SnGe3C2 (Cm) (at 4 GPa) was studied in LDA (remark: doubtful), where its density of states within about 0.2 eV of the Fermi energy equals 0.237 states/eV per atom.

Within HSE06, MoN (P6₃/mmc) (+1% strain along the [0001] axis, no transverse cell relaxation) is found to have a density of states within about 0.2 eV of the Fermi energy of 0.278 states/eV per atom, a strain energy per atom of 2.421 meV per atom and a uniaxial stress (+ tensile, − compressive) of 8.090 GPa.

Within TASK, InHfSc₂C (P4/mmm) (+1% uniaxial deformation along [110]) is found to have a density of states within about 0.2 eV of the Fermi energy of 0.360 states/eV per atom.

Within r²SCAN+rVV10, Al₃Cu₂Ir (Cmmm) is found to have a density of states within about 0.2 eV of the Fermi energy of 0.219 states/eV per atom.

PdSi₂ (Fm3̄m) (keeping the PdAl₂ lattice) was studied in HSE06, where its density of states within about 0.2 eV of the Fermi energy equals 0.264 states/eV per atom and its Fermi velocity averaged over the Fermi surface equals 9.761 10⁵ m/s.

Cu₂NiIr (Pmm2) was studied in optPBE-vdW, where its density of states within about 0.2 eV of the Fermi energy equals 1.260 states/eV per atom and its Fermi velocity averaged over the Fermi surface equals 2.302 10⁵ m/s.

Ni₂Al₃ (Immm) was studied in PBEsol, where its density of states within about 0.2 eV of the Fermi energy equals 0.427 states/eV per atom.

Within rMS-RPBEl, WHf₂ (I4/mmm) is found to have a density of states within about 0.2 eV of the Fermi energy of 1.390 states/eV per atom and a Fermi velocity averaged over the Fermi surface of 3.465 10⁵ m/s.